DFT results

crystal, symmetry, case, method, remark, result, lab value
AlNaSiSe4, #82, -, HSE06, -, calculated density 3.395 g cm⁻³; mean NN distance 2.380 Å; lattice parameter a 6.457 Å; lattice constant c 9.243 Å; avg. NN distance at the Se site (2 neighbors) 2.338 Å, -
Ir2ZrSi2, #139, -, PBEsol, -, calculated density 11.51 g cm⁻³; mean NN distance 2.467 Å; lattice parameter a 3.949 Å; lattice constant c 9.838 Å; avg. NN distance at the Ir site (4 neighbors) 2.373 Å, -
MnWAs, #129, -, PBEsol, not the ground state, calculated density 11.44 g cm⁻³; mean NN distance 2.527 Å; lattice parameter a 3.784 Å; lattice constant c 6.358 Å; avg. NN distance at the W site (12 neighbors) 2.705 Å, -
HfCu, #221, -, PBEsol, -, calculated density 12.26 g cm⁻³; mean NN distance 2.772 Å; lattice parameter a 3.200 Å; avg. NN distance at the Hf site (8 neighbors) 2.772 Å, -
SrTiV2O8, C2/m, -, HSE06, -, calculated density 3.474 g cm⁻³; mean NN distance 1.782 Å; lattice parameter a 8.700 Å; cell parameter along the b axis 5.592 Å; lattice constant c 7.180 Å; lattice angle β of the conventional cell 91.11 degrees, -
palladium diphosphide (PdP2), #205, -, r2SCAN, -, calculated density 5.923 g cm⁻³; mean NN distance 2.249 Å; lattice parameter a 5.737 Å; avg. NN distance at the Pd site (6 neighbors) 2.411 Å, "PdP2 (NiP2 type, C2/c): density 5.631 g/cm³ (calculated from the unit cell)"
niobium disulphide (NbS2), #205, -, r²SCAN+D3(BJ), -, calculated density 4.681 g cm⁻³; mean NN distance 2.484 Å; lattice parameter a 6.062 Å; shortest distance between niobium and a neighbouring atom 2.484 Å, NbS2 (phase not stated): density 4.4 g/cm³
ordered Mg0.25Cd0.25Hg0.5Se, #156, "P3m1 site ordering, fraction of unlike pairs = 10%", HSE06, -, calculated density 6.190 g cm⁻³; mean NN distance 2.638 Å; lattice parameter a 4.334 Å; lattice constant c 28.16 Å, -